Ag$_2$PtBa (R3m) by r²SCAN → unscreened plasma energy of free electrons 4.53 eV, least unscreened plasma energy over polarisations 2.83 eV, lowest plasmon 19.99 eV, sunlight absorbed by an opaque piece 47 %, daylight through a 10 nm film 44 %, width of hyperbolic range 0.05 eV
Al$_3$GaZn$_4$Sr$_2$ (P$\bar{4}$m2) by r²SCAN → unscreened plasma energy of free electrons 5.92 eV, least unscreened plasma energy over polarisations 5.61 eV, lowest plasmon 12.21 eV, plasmonic quality −ε1/ε2 at 633 nm 0.16, sunlight absorbed by an opaque piece 36 %, daylight through a 10 nm film 25 %
Zr5In (P-62m) by r²SCAN → unscreened plasma energy of free electrons 2.46 eV, least unscreened plasma energy over polarisations 2.29 eV, lowest plasmon 16.20 eV, plasmonic quality −ε1/ε2 at 633 nm 0.20, sunlight absorbed by an opaque piece 38 %, daylight through a 10 nm film 19 %
AuRu$_2$Y$_5$ (I4/mcm) by r²SCAN → unscreened plasma energy of free electrons 2.35 eV, least unscreened plasma energy over polarisations 1.95 eV, lowest plasmon 12.17 eV, plasmonic quality −ε1/ε2 at 633 nm 0.10, sunlight absorbed by an opaque piece 40 %, daylight through a 10 nm film 21 %
Ba3Pt2Bi4 (C2/m) by r2SCAN+rVV10 → unscreened plasma energy of free electrons 1.54 eV, least unscreened plasma energy over polarisations 0.97 eV, lowest plasmon 10.63 eV, sunlight absorbed by an opaque piece 54 %, daylight through a 10 nm film 29 %, width of hyperbolic range 0.00 eV
Sn$_2$In$_3$RuY$_3$ (P$\bar{6}$2m) by r²SCAN → unscreened plasma energy of free electrons 1.92 eV, least unscreened plasma energy over polarisations 1.86 eV, lowest plasmon 13.37 eV, sunlight absorbed by an opaque piece 50 %, daylight through a 10 nm film 22 %, width of hyperbolic range 0.00 eV
Zn$_5$Ir$_6$Si (Immm) by r²SCAN → unscreened plasma energy of free electrons 6.48 eV, least unscreened plasma energy over polarisations 6.21 eV, lowest plasmon 20.17 eV, sunlight absorbed by an opaque piece 38 %, daylight through a 10 nm film 34 %, width of hyperbolic range 0.00 eV
TaHfTe$_4$ (P2/m) by r2SCAN+rVV10 → unscreened plasma energy of free electrons 3.57 eV, least unscreened plasma energy over polarisations 1.02 eV, lowest plasmon 17.82 eV, sunlight absorbed by an opaque piece 58 %, daylight through a 10 nm film 62 %, width of hyperbolic range 0.39 eV
Sr2Ni4ZnGe3 (P-4m2) by r²SCAN → unscreened plasma energy of free electrons 4.27 eV, least unscreened plasma energy over polarisations 3.37 eV, lowest plasmon 13.85 eV, plasmonic quality −ε1/ε2 at 633 nm 0.48, sunlight absorbed by an opaque piece 38 %, daylight through a 10 nm film 35 %
InIrNb (P$\bar{6}$2m) by r²SCAN → unscreened plasma energy of free electrons 3.22 eV, least unscreened plasma energy over polarisations 2.34 eV, lowest plasmon 13.38 eV, sunlight absorbed by an opaque piece 45 %, daylight through a 10 nm film 13 %, width of hyperbolic range 0.00 eV
AlAu$_6$Sr (R$\bar{3}$m) by r²SCAN → unscreened plasma energy of free electrons 4.56 eV, least unscreened plasma energy over polarisations 2.25 eV, plasmonic quality −ε1/ε2 at 633 nm 0.41, sunlight absorbed by an opaque piece 35 %, daylight through a 10 nm film 25 %, width of hyperbolic range 0.00 eV
Sn$_2$Zn$_3$PtPd (P6$_3$/mmc) by r²SCAN → unscreened plasma energy of free electrons 5.87 eV, least unscreened plasma energy over polarisations 4.84 eV, lowest plasmon 13.61 eV, plasmonic quality −ε1/ε2 at 633 nm 0.47, sunlight absorbed by an opaque piece 33 %, daylight through a 10 nm film 25 %